NaCaInBr₄ (Imma); r2SCAN+rVV10; VB1–VB2 splitting 0.00 eV
Ag₂BiScSe₄ (P2/m); HSE06; calculated bandgap energy 0.95 eV
Sr₂PtAl₃ (P6₃/mmc); r2SCAN; mean interband ε″ (800–2500 nm) 27
MgZr₃Co₈ (R3m); r2SCAN; logarithmic derivative of the magnetic moment with respect to volume 1.78; hydrostatic bulk modulus 152 GPa